| compound | symmetry | method | bulk modulus [GPa] |
|---|---|---|---|
| monoclinic K2AcBiSe4 | P2/m, No. 10 | PET-MAD-S 1.6 (machine-learned potential) | 32 |